Simulation summary

beta-Si<sub>3</sub>N<sub>4</sub>, interstitial silicon, charge +3, spin 1/2, about Cs symmetry, nucleus: Si with 4 N at 1.64 to 1.81 Å and 2 Si at 2.44 to 2.46 Å, part of the defect, 2.46 Å from the atom with the most spin by DD-PBE0 on HSE06 geometries -> integrated spin magnetization in the atom's Voronoi volume 0.004 electrons
a single Al adatom on monolayer MoS2, unreacted with the surface by r2SCAN+rVV10 (remark: this method missed its lab check) -> adatom binding energy E<sub>b</sub>, free-atom reference (positive = bound) 1.53 eV
clean (100) surface of silicon with p(2×2) ordering of buckled dimers, O atom (bonded to H and C, and to Si of the surface) of intact adsorbed EtOH, coverage 0.85 per nm² by PBEsol ΔSCF on r2SCAN+rVV10 geometries (remark: not checked against measurements) -> core-level O 1s binding-energy shift (relative to O bonded to H and C in gaseous EtOH) 0.95 eV
gas-phase dissociative ionization e⁻ + HfMe3 → HfMe2 + CH3⁺ + 2 e⁻ by CCSD(T)//ωB97X-D3(BJ) (remark: not checked against measurements; the spin-orbit correction may lower a closed shell slightly too much) -> thermodynamic threshold (T = 0 K) 12.73 eV
amorphous multicomponent oxide with In, Ga and Zn cations in a mole ratio of 2:2:1, O atom (bonded to 1 In, 1 Ga and 1 Zn; 2.85 Å from the defect) at interstitial H (charge -1; as H on metal; nearest metals Ga at 1.7 Å, Zn at 1.7 Å, In at 3.0 Å, Ga at 3.0 Å and In at 3.2 Å) by r2SCAN (remark: not checked against measurements; a learned potential made the glass; usually not the lowest form at this charge; includes a lasting rearrangement of the glass; without the cell's charged background, about 0.2 eV higher per unit of positive charge; with the core hole its sign may differ) -> initial-state oxygen 1s core-electron binding energy minus its mean value in the film without defects -0.42 eV, initial-state O 1s core-level binding energy shift relative to the same atom in the defect-free structure -0.27 eV
freestanding HfO<sub>2</sub> membrane with (101) faces and 8 cation layers, derived from the polar oIII polymorph (Pca2_1), polar axis c, with 3 NH3 taken up on each face per 36 Å² cell by LDA on r2SCAN+rVV10 geometries (remark: not checked against measurements; includes the effect of the field from its faces' net charge; it may have no barrier to the lower form; only metastable) -> slab energy in excess of the bulk crystal and free NH<sub>3</sub> at 0 K, divided by the total area of both surfaces 0.404 J/m², energy with respect to the bulk monoclinic (P21/c) phase and isolated NH<sub>3</sub> at 0 K 163.2 meV per cation, ΔE per adsorbed NH<sub>3</sub> with respect to the clean film (negative when adsorption is favored) -1.365 eV
an isolated pair of neutral Mn and Xe atoms, lowest electronic state found, head-on collision, by centre-of-mass energy by scalar-relativistic MP2 (remark: not checked against measurements) -> distance of closest approach r<sub>0</sub> at E = 1000 eV 0.621 Å
OH-terminated amorphous Al<sub>2</sub>O<sub>3</sub> (7.2 OH nm⁻²), reaction O-H* + HBpin → O-B(pin)* + H2 (HBpin = pinacolborane), 1.11 nm² cell by rev-vdW-DF2//r2SCAN+rVV10 (remark: r2SCAN+rVV10 missed its lab check on barriers; a higher saddle may lie on the way; one patch of a glass that a learned potential made; other bonds change too; the slab has a lower form) -> apparent barrier (transition state vs. separated reactants) -0.35 eV
CoAl (space group Pm-3m, no. 221), freestanding 1.4-nm-thick (110)-oriented thin film, 7 atomic layers, 300 K, current along [001] by PBEsol (remark: not checked against measurements) -> G<sub>ball</sub>/W 11.2 G₀/nm, ballistic electrical conductance divided by cross-section area 0.621 ×10¹⁵ S/m², ballistic conductance per unit area normalised by its bulk value 1.28, relative conductivity σ/σ<sub>bulk</sub> (constant-τ approximation, same τ for both) 0.937
the gas-phase dissociative electron attachment e⁻ + WH2Cl2 → WH2Cl⁻ + Cl by B2GP-PLYP-D3(BJ)//ωB97X-D3(BJ) (remark: not checked against measurements) -> thermodynamic threshold (T = 0 K) 3.05 eV
(100) surface of β-ZrF<sub>4</sub>, ligand transfer F* + BCl3 → Cl* + BFCl2, which hands Cl to a top Zr atom (originally bonded to 6 F; already with 2 Cl in place of as many F), 1.54 nm² cell by HSE06-D3(BJ)//r2SCAN+rVV10 (remark: r2SCAN+rVV10 missed its lab check on barriers) -> activation barrier relative to the adsorbed state 0.90 eV, energy of the transition state relative to the isolated reactants 0.42 eV, E<sub>TS</sub> − E<sub>intermediate</sub> for the reverse step 0.20 eV
the asymmetric 93° grain boundary (-1 -1 0)/(4 0 1) in C49 ZrSi2 by r2SCAN + Landauer transport (remark: this method missed its lab check on pure metals' clean boundaries) -> AR 5.40 fΩ m², 1 − T̄ for electrons incident from the (-1 -1 0) grain (T̄ = mean transmission probability) 62.4 %, 1 − T̄ for electrons incident from the (4 0 1) grain (T̄ = mean transmission probability) 63.1 %, area-normalized Landauer conductance 0.1163 ×10¹⁵ S/m²
ZnO (wurtzite), Cd content 25% of cation sites, (0001) film at -2% biaxial strain, one quasi-random Zn36Cd12O48 cell, single domain by LDA (remark: the same calculation in r2SCAN+rVV10 missed its lab check; the gap is narrow, which makes responses unsure) -> piezoelectric modulus d<sub>33</sub>,f of a laterally clamped film along the surface normal 4.98 pm/V
LaPtIn (space group P-62m, no. 189), r2SCAN structure by HSE06 + Boltzmann transport with a constant mean free path (remark: the same calculation in r2SCAN missed its lab check) -> apparent charge-carrier density from the modulus of the mean Hall constant at 295 K 2.41 ×10²² cm⁻³, μ<sub>Hall</sub>/ℓ (T = 295 K, MFP ℓ in nm) 1.41 cm2/V·s
interstitial O in amorphous InGaZnO<sub>4</sub> (cooling rate of 270 × 10¹² K/s), at a site where it rests at charge 0 as a peroxide ion, with O bonded to Zn at 1.91 Å, Zn at 1.98 Å, and O bonded to Ga at 1.91 Å, Zn at 2.16 Å, Fermi level at the conduction band minimum, against ½O2 by r2SCAN (remark: a learned potential made the glass; not checked against measurements, and a related check on crystals missed; a single hole may be bound too weakly; one site in one model) -> formation energy of the defect in the -1 charge state -0.29 eV
a 4-atom Ag cluster on Mo(110), unreacted with the surface by r2SCAN+rVV10 (remark: this method missed its lab check) -> energy of the heaped or upright form less the flat-lying form 1.07 eV
HfZrO<sub>4</sub> (space group Pc, no. 7), silicon incorporated on the hafnium sublattice, polar orthorhombic phase, Hf and Zr in alternate (001) planes, charge 0, C1 symmetry, local vibrational mode: the highest of 3 by r2SCAN (remark: the structure may be metastable in r2SCAN) -> fractional contribution of the defect's silicon atom to the kinetic energy of the mode 0.44, fraction of the mode's kinetic energy on one O atom 1.62 Å from the defect Si atom 0.36, fraction of the mode's kinetic energy on one O atom 1.64 Å from the defect Si atom 0.12, fraction of the mode's kinetic energy on one O atom 1.63 Å from the defect Si atom 0.05
an isolated pair of neutral Cd and Te atoms, lowest electronic state found, relative to the separate atoms by scalar-relativistic Hartree-Fock (remark: not checked against measurements) -> E<sub>int</sub> at R = 0.35 Å 9272.5 eV, E<sub>int</sub> at R = 0.4 Å 6452.8 eV, E<sub>int</sub> at R = 0.45 Å 4693.9 eV, E<sub>int</sub> at R = 0.5 Å 3498.0 eV, E<sub>int</sub> at R = 0.6 Å 1994.7 eV, E<sub>int</sub> at R = 0.7 Å 1161.7 eV
amorphous In-Ga-Zn oxide (In:Ga:Zn = 1:2:1), Ga atom (bonded to 4 O; 3.72 Å from the defect) (the lower in coupling of 2 such) at an O vacancy (charge 0; the missing O was bonded to 3 In and 1 Ga; nearest metals In at 1.3 Å, Ga at 2.0 Å, In at 2.4 Å, In at 2.5 Å and Zn at 3.1 Å) by r2SCAN (remark: such values missed their lab check; a learned potential made the glass; the sign means little, as η is near 1) -> C_Q (e²qQ/h) of ⁷¹Ga 18.2 MHz, quadrupole asymmetry parameter η 0.93
OH-terminated amorphous SiO<sub>2</sub> (4.1 OH nm⁻²), reaction O-H* + RuO4 → O-RuO3(OH)* at a full inhibitor layer of pivalic acid (bound by tBuCOOH + OH* → C5H9O2* + H2O; 2.8 per nm²), less one molecule per cell,, 1.45 nm² cell by r2SCAN+rVV10 (remark: not checked against measurements; one patch of a glass that a learned potential made; the slab has a lower form) -> apparent barrier (transition state vs. separated reactants) 0.77 eV, activation energy from the adsorbed state 1.34 eV, change in transition-state energy due to the inhibitor (inhibited − uninhibited, most favorable site on each) 0.14 eV, reaction energy from the separated reactants to the adsorbed products 0.53 eV
uncovered W(110) compared with a NH<sub>2</sub>/NH<sub>3</sub> (3:1)-terminated AlN(0001) surface, one group per top Al atom, initial uptake of tetrakis(dimethylamido)hafnium after the inhibitor acetylacetone (enol) (100 Pa; a layer with a one-molecule gap in each cell wherever it stays), precursor at 10 Pa by transition-state theory on optB88-vdW//r2SCAN+rVV10 (no better than guessing on published processes) (remark: r2SCAN+rVV10 missed its lab check on sticking probabilities; first steps on ideal surfaces, not a film's selectivity; this approach missed its lab check on selectivity; uptake on W(110) is rough) -> log10(R_W(110)/R_AlN) for uptake at 150 °C 3.5, log10(R_W(110)/R_AlN) for uptake at 250 °C 2.4, log10(R_W(110)/R_AlN) for uptake at 350 °C 1.6
LuNi4Sn (space group F-43m), r2SCAN structure by r2SCAN + spin-orbit coupling -> average carrier speed at the Fermi level 2.84 ×10⁵ m/s
Ca interstitial in a-Al<sub>2</sub>O<sub>3</sub>, charge +2, Fermi level at mid-gap, mean over cells' lowest sites by r2SCAN (remark: not checked against measurements; a learned potential made the glass; the glass settled further in some cells) -> heat of solution relative to bulk Ca -3.22 eV, solution energy with a gas-phase Ca atom as reference -5.33 eV
gaseous Ge(OH)(OtBu)⁺, doublet, cation of: (tert-butoxo)(hydroxo)germanium by ωB97X-D3(BJ) -> net Hirshfeld charge on the Ge atom 0.79 e, net Hirshfeld charge of the hydroxide ligand 0.01 e, Hirshfeld partial charge of the tert-butoxo ligand 0.21 e, Hirshfeld spin population on the Ge atom 0.52, Hirshfeld spin density on the hydroxide ligand 0.18, OtBu Hirshfeld spin population 0.31
(Be, Ge)-codoped w-AlN with Be on 8.33% and Ge on 8.33% of cation sites, stress-free, one quasi-random Al40Be4Ge4N48 cell, single domain by PBEsol (remark: not checked against measurements) -> piezoelectric coefficient e<sub>33</sub> 1.49 C/m2, piezoelectric coefficient e<sub>31</sub> -0.59 C/m2, piezoelectric coefficient e<sub>15</sub> -0.30 C/m2, piezoelectric modulus e<sub>31</sub>,f of a laterally clamped film -1.03 C/m2
amorphous gallium zinc oxide with an atomic Ga:Zn ratio of 5:1, Ga atom (bonded to 4 O; 3.67 Å from the defect) at an O vacancy (charge 0; the missing O was bonded to 3 Ga; nearest metals Ga at 1.5 Å, Ga at 1.6 Å, Ga at 2.2 Å, Ga at 3.4 Å and Ga at 3.7 Å) by r2SCAN (remark: such values missed their lab check; a learned potential made the glass) -> C_Q (e²qQ/h) of ⁷¹Ga -17.5 MHz, quadrupole asymmetry parameter η 0.62
Be interstitial in a-Al<sub>2</sub>O<sub>3</sub>, Fermi level at mid-gap by r2SCAN (remark: not checked against measurements; a learned potential made the glass) -> preferred charge state 2 e
amorphous multicomponent oxide with In, Ga and Zn cations in a mole ratio of 2:1:2, In atom (bonded to 5 O; to 6 O without the defect; 3.61 Å from the defect) at an O vacancy (charge +2; the missing O was bonded to 2 In and 2 Zn; nearest metals Zn at 1.8 Å, In at 2.3 Å, Zn at 2.9 Å, In at 2.9 Å and Zn at 3.2 Å) by LAK on r2SCAN geometries (remark: such values missed their lab check, which had only other elements; a learned potential made the glass) -> QCC C_Q for In-115 -230 MHz
clean Ru(0001) surface, tetrakis(dimethylamido)hafnium adsorbed on a full inhibitor layer of butanal (bound by butanal → C4H7O* + ½ H2; 3.8 per nm²), 1.57 nm² cell by r2SCAN+rVV10 -> minimum interatomic distance between Hf of the adsorbed molecule and H of the inhibitor layer 3.22 Å, height of the precursor Hf atom above the topmost heavy atom of the undisturbed layer 2.7 Å, net Bader charge of the adsorbed molecule 0.02 e
clean TiN(100) surface, MoCl5 adsorbed on a full inhibitor layer of HCOOH (bound by HCOOH → CHO2* + ½ H2; 5.6 per nm²), 1.78 nm² cell by transition-state theory on rev-vdW-DF2//r2SCAN+rVV10 (remark: not checked against measurements; each molecule is taken to wait as the bound ion; the adsorbed precursor is ionized, so this holds only at about one per cell; with estimated vibrations) -> activation energy of non-dissociative desorption at 400 °C (Arrhenius) 0.97 eV, log10 of the rate constant for non-dissociative desorption in s⁻¹ at 250 °C 7.5, log10 of the rate constant for non-dissociative desorption in s⁻¹ at 400 °C 9.6, log10 of the rate constant for non-dissociative desorption in s⁻¹ at 550 °C 10.9
pair of neutral Lu and Tl atoms in vacuum, lowest electronic state found, relative to the separate atoms by scalar-relativistic r2SCAN (remark: not checked against measurements) -> E<sub>int</sub> at R = 0.45 Å 7623.3 eV, E<sub>int</sub> at R = 0.5 Å 5358.0 eV, E<sub>int</sub> at R = 0.6 Å 2725.3 eV, E<sub>int</sub> at R = 0.7 Å 1501.2 eV, E<sub>int</sub> at R = 0.8 Å 865.1 eV, E<sub>int</sub> at R = 0.9 Å 516.2 eV
bare W(110), reaction Hf(MeCp)2Me(OMe) → Hf(MeCp)2(OMe)* + Me* (Hf(MeCp)2Me(OMe) = methoxo(methyl)bis(methylcyclopentadienyl)hafnium) at a full inhibitor layer of pyridine (bound by pyridine → C5H4N* + ½ H2; 4.7 per nm²), 1.48 nm² cell by rev-vdW-DF2//r2SCAN+rVV10 (remark: not checked against measurements; from a constrained structure, not a true saddle) -> apparent barrier (transition state vs. separated reactants) 4.25 eV, activation energy from the adsorbed state 4.85 eV, change in transition-state energy due to the inhibitor (inhibited − uninhibited, most favorable site on each) 6.79 eV